Calculations on the surface reaction Hf(NH)I4_ads → Hf(NH)I3_ads + I_ads on HfN(100), Hf/N termination with rev-vdW-DF2 (remark: the program warned about an electronic state) yield a Hf-I bond length in the transition state (breaking bond) of 4.38 angstrom, a magnitude of the imaginary vibrational wavenumber at the saddle point, slab kept rigid of 18 cm-1, a total net Bader charge of the adsorbed species in the TS geometry of -1.49 e and a zero-point vibrational energy correction to the forward reaction barrier of -0.01 eV.